The (100) face of Al2GaN3 (I-4m2) (4.7 Å thick film) was studied in DFT-r2SCAN, where its surface energy σ equals 2.44 J/m^2.

Within r2SCAN+D3(BJ), Sb2OSSe (C2/m) is found to have an average distance d_avg from Se to the 3 nearest atoms of 2.759 angstrom.

A neutral Se vacancy (site 5 of 5) in Ga8TeSe5S2 (P3m1) (48-atom cell, from the pure elements) was studied in DFT (LDA) (remark: doubtful: it includes the strain energy of another functional's geometry), where its energy of formation equals 2.96 eV.

A Ca dopant on a K site in RhKSe2 (R-3m) (1-in-7 replacement) was studied in DFT-HSE06, where its calculated width of the largest electronic gap close to E_F equals 1.628 eV and its calculated E_LUMO − E_HOMO equals 0.000 eV.

Zr5Se4 (I4/m) was studied in MACE-MPA-0 (machine-learned potential), where its c44 equals 42.66 GPa, its Voigt-Reuss-Hill Poisson ratio ν_VRH equals 0.295, its polycrystalline longitudinal sound velocity equals 4.668 km/s, its polycrystalline transverse sound velocity equals 2.519 km/s and its Debye temperature derived from elastic moduli equals 297.2 K.

Within MS2, ordered Ga0.8Al0.2As (Cm) is found to have a calculated width of the largest electronic gap close to E_F of 1.251 eV and a calculated E_LUMO − E_HOMO of 1.251 eV. Measurements on Ga0.8Al0.2As (alloy, F-43m) find a band gap of 1.76 eV (film, low temperature, -400 mV bias, photocurrent onset).

Within DFT-PBEsol, a neutral Si-on-Zn antisite defect in Zn2Si3O8 (C2/m) (26-atom cell, μ_i = μ_i(pure element)) is found to have an energy of formation of 1.08 eV.

Within PET-OMat-S (machine-learned potential), the (001) surface of BaPdIn (C2/m) (17.1 Å film) is found to have a surface energy σ of 0.30 J/m^2.

Within DFT (LDA), a Sb dopant on a N site (site 1 of 6) in AlInSc4N6 (Pmm2) (1-in-24 replacement) is found to have a calculated width of the largest electronic gap close to E_F of 0.608 eV and a calculated E_LUMO − E_HOMO of 0.608 eV.

The (100) face of AuRh2Hf2 (P4/mbm) (11.0 Å thick film) was studied in r2SCAN+SOC (remark: doubtful: it includes the strain energy of another functional's geometry), where its surface energy σ equals 1.83 J/m^2.

A Se dopant on a Te site (4-fold site) in Zr4BTe4 (C2/m) (1-in-12 replacement) was studied in DFT-r2SCAN, where its substitution energy equals -0.83 eV.

Si substituting for Sn (site 1 of 2) in SnS2 (R-3m) (1 in 12) was studied in DFT-HSE06 (remark: doubtful: it includes the strain energy of another functional's geometry), where its substitution energy equals 0.04 eV.